compound  space group  system  functional  result
U2Ni2In  P4/mbm  (100) surface, 11.2 Å film  BEEF-vdW  magnetization M 0.89 μB per atom
Ba3Sr2In4  P-3m1  -  MACE-MPA-0 (machine-learned potential)  elastic constant C44 10.98 GPa; Poisson's ratio νH in the Hill approximation 0.259; polycrystalline longitudinal elastic wave velocity vl 2.666 km s⁻¹; vt (polycrystal) 1.519 km s⁻¹; Debye characteristic temperature from elastic data 148.7 K